PBEsol on r2SCAN geometries predicts that the single Shockley stacking fault (4,2) on (0001) in SiC (space group P63mc) (6H polytype, Zhdanov numbers counted towards the Si face, under 2% tensile biaxial strain in the plane) (remark: not checked against measurements) has a fault energy per unit area of 2.7 mJ/m².
PBEsol + Landauer transport predicts that the Σ35 (513)[11-2] symmetric tilt grain boundary in CsCl-type IrAl (remark: the same calculation in r2SCAN missed its lab check on pure metals' clean boundaries; may not be converged) has a specific resistance (resistance × area) of 7.39 fΩ m², a mean electron reflectance of 70.8 % and a Landauer G/A of 0.09579 ×10¹⁵ S/m².
HSE06//r2SCAN+rVV10 predicts that monolayer MoS2, after adsorbing 2.9 O per nm² (1.40 nm² cell) (remark: this coverage is unstable against its neighbours, or a lower structure was missed) has a ΔV_vac relative to the unmodified surface, referenced to the bulk-like potential in the slab interior of 1.13 eV.
rev-vdW-DF2 gives TaCl5 adsorbed on bare Rh(111) (coverage 1.01 per nm², intact) a shortest bond from adsorbate Ta to surface Rh of 2.48 Å.
r2SCAN on r2SCAN+rVV10 geometries predicts that hafnium substituting for titanium at the 180-degree domain wall on (100) in tetragonal PbTiO3 (a and b fixed to the SrTiO3 lattice, q = 0, defect site (0.5, 0.5, 0.5) in the paraelectric reference cell, 65 Å² of wall per defect, wall kept planar as it moves) (remark: not checked against measurements) has a migration barrier for the domain-wall step through the defect, easier direction of 0.219 eV, an Ea for the wall step through the defect, harder direction of 0.219 eV, a ΔE_barrier for the DW to pass the defect, overall, easier direction of 0.414 eV, an overall activation energy for the domain wall to cross the defect, harder direction of 0.414 eV and a total barrier to moving the same area of domain wall with no defect present of 0.331 eV.
r2SCAN+rVV10 gives a free-standing HfO2 slab (parent phase: monoclinic P21/c, orientation: (111), cation layers: 5) (H2O uptake: 1 per 49 Å² per face) (remark: not checked against measurements) an average metal–OH bond length of surface μ_1-OH of 2.04 Å, a mean Bader charge of surface μ_1-OH of -0.66 e, a mean surface M–(μ_2-OH) distance of 2.11 Å and an average Bader charge of surface OH bonded to 2 cations of -0.67 e.
harmonic transition-state theory on RPBE//rev-vdW-DF2 predicts that the reaction NiCp(NO)* → Ni(cyclo[CCHCHCHCH])(NO)* + H* on Ni/Si-terminated NiSi(111) has a log10(kf/s⁻¹) at 200 °C of -5.8, a log10(kf/s⁻¹) at 300 °C of -2.5, a log10(kf/s⁻¹) at 400 °C of -0.2, a log10 of the reverse reaction rate per site in s⁻¹ at unit coverages and 300 °C of -1.7 and a log10 of the reaction probability per incident gas molecule at 300 °C of -8.8.
PBEsol ΔSCF on r2SCAN+rVV10 geometries gives a C atom (in a molecule with no bond to the surface; bonded to H, C and N; one of 2 alike) of intact adsorbed imidazole on amorphous SiO2 surface with OH at an areal density of 4.1 nm⁻² (0.69 nm⁻² coverage) (remark: its lab check passed, but had no case like this; one small patch, and a learned potential made the glass; the surface is metastable, as it has a lower form) a C 1s BE (vs. E_vac of the adsorbate-free surface, one-point calibration to experiment) of 290.80 eV.